Simulation summary

crystal; space group; system; method; remark; result
tetragonal AgLiZnGeTe4; I-4; -; r2SCAN meta-GGA; -; hole effective mass mh* harmonically averaged over directions 0.248 mₑ
CsOsF6; R-3m; -0.5% uniaxial strain along [1-100]; OFR2; doubtful; hole effective mass mh* harmonically averaged over directions 8.992 mₑ
YOCl; Pmmn; -; r2SCAN+D3(BJ); -; hole effective mass mh* harmonically averaged over directions 1.785 mₑ
triclinic ordered MgSn0.75Ge0.25As2; P1; -; mBEEF; -; hole effective mass mh* harmonically averaged over directions 0.260 mₑ
trigonal ordered Ga0.5Al1.5BN3; P3m1; 10 GPa; optB88-vdW; -; hole effective mass mh* harmonically averaged over directions 0.855 mₑ
LiAgPb2S3; Cm; on the lattice of NaLiPb2S3; rVV10; -; hole effective mass mh* harmonically averaged over directions 0.924 mₑ
BaTi2O5; Pnma; +1.6% uniaxial strain along [010]; r2SCAN meta-GGA; -; "hole effective mass mh* harmonically averaged over directions 3.227 mₑ; energy relative to the unstrained structure 1.723 meV atom⁻¹; applied uniaxial stress (σ > 0 for tension) 2.615 GPa"
rhombohedral TiSn3S7Se; R3m; +1% [0001] uniaxial strain; WC; doubtful; hole effective mass mh* harmonically averaged over directions 0.921 mₑ
C23H12F3NO6S4; P-1; -; OFR2; -; hole effective mass mh* harmonically averaged over directions 5.742 mₑ
rhombohedral Ca2AuO2Cl; R-3m; (0001)-plane biaxial strain: -2%; DFT (PBEsol); doubtful; hole effective mass mh* harmonically averaged over directions 1.380 mₑ
monoclinic C12H6Se6; C2/c; -; HSE06+D3(BJ); doubtful; hole effective mass mh* harmonically averaged over directions 3.011 mₑ
CsKInBi; R3m; -; LAK; -; hole effective mass mh* harmonically averaged over directions 0.562 mₑ
monoclinic ordered GeS0.25Se0.75; Pm; -; DFT-LDA; -; hole effective mass mh* harmonically averaged over directions 1.477 mₑ
cubic Cs2TlAlCl6 (cesium thallium aluminum chloride); Fm-3m; -; GLLB-SC; -; hole effective mass mh* harmonically averaged over directions 1.440 mₑ
Zn4SeTe2S; Cm; +1.6% uniaxial strain along [001]; DFT (PBEsol); -; "hole effective mass mh* harmonically averaged over directions 0.242 mₑ; energy relative to the unstrained structure 1.278 meV atom⁻¹; applied uniaxial stress (σ > 0 for tension) 1.137 GPa"
triclinic In2SnS5 (indium tin sulfide); P1; -; SCAN; -; hole effective mass mh* harmonically averaged over directions 0.929 mₑ
triclinic C8H6N2O2Se4; P-1; (100)-plane biaxial strain: -0.8%; r2SCAN+D3(BJ); -; "hole effective mass mh* harmonically averaged over directions 0.529 mₑ; energy relative to the unstrained structure 0.106 meV atom⁻¹; average in-plane stress (tensile positive) -0.122 GPa"
tetragonal KTl2TaSe4 (potassium thallium tantalum selenide); I-42m; -; rVV10; -; hole effective mass mh* harmonically averaged over directions 0.510 mₑ
triclinic C10H14MgN4O8; P-1; -; OFR2; doubtful; hole effective mass mh* harmonically averaged over directions 6.726 mₑ
triclinic ordered Rb0.5K0.5HSO3; P1; uniaxially strained by +3% along [001], zero transverse strain; DFT (PBEsol); doubtful; hole effective mass mh* harmonically averaged over directions 4.534 mₑ
orthorhombic ordered BeZnS0.5Te1.5; Pmm2; -; r2SCAN meta-GGA; -; "hole effective mass mh* harmonically averaged over directions 0.318 mₑ; optical transition energy (median) 5.522 eV"
hexagonal MgHgZnSe3 (magnesium mercury zinc selenide); P63mc; 6 GPa; vdW-DF-cx; -; hole effective mass mh* harmonically averaged over directions 0.282 mₑ
rhombohedral ordered Hg0.25Cd0.75S; R3m; constrained to the HgZn3S4 lattice; GAM; -; hole effective mass mh* harmonically averaged over directions 0.369 mₑ
rhombohedral SrB2PtO6; R-3; (0001)-plane biaxial strain: -2.4%; DFT-LDA; -; "hole effective mass mh* harmonically averaged over directions 2.010 mₑ; energy relative to the unstrained structure 8.733 meV atom⁻¹; average in-plane stress (tensile positive) -5.258 GPa"